DFT results

We ran HSE06 hybrid DFT on Ga3AlBP5 in R3m (-2.25% uniaxial strain along [11-20]) and found that its calculated minimum direct band gap is 1.473 eV, its strain-induced change in total energy is 4.586 meV per atom and its uniaxial stress (+ tensile, − compressive) is -3.535 GPa.
When HfBaAs<sub>2</sub>O<sub>8</sub> in C2/m is calculated with HSE06 hybrid DFT, the calculated minimum direct band gap is 6.157 eV.
We ran HSE06 hybrid DFT on TaLi<sub>3</sub>Se<sub>2</sub>Te<sub>2</sub> in Cmm2 (+0.75% uniaxial strain along [010]) and found that its calculated minimum direct band gap is 3.131 eV.
We ran HSE06 hybrid DFT on Cd<sub>2</sub>SrBr<sub>5</sub>Cl in Cm and found that its calculated minimum direct band gap is 4.355 eV.